Crystal & Symmetry & System & Functional & Remark & Result \\
\hline
CaLa4Te5 & No. 87 & neutral native Te interstitial, 30 atoms per supercell, pure elements as reference & HSE06 & doubtful: it includes the strain energy of another functional's geometry & E_f 1.41 eV \\
Cs2LiPO4 & Cmc21 & Mg substituting for Li, 1 in 4 & r2SCAN & - & total spin moment ms of the cell 1 Bohr magnetons; maximum local spin moment 0.050 Bohr magnetons \\
YbZnSn & No. 186 & - & SOGGA & doubtful: it includes the strain energy of another functional's geometry & ΔHf -0.66 eV/atom \\
Ti2RuRh & Fm-3m & (110) surface, 8.6 Å film & vdW-DF3-opt1 & - & calculated bandgap 0.00 eV \\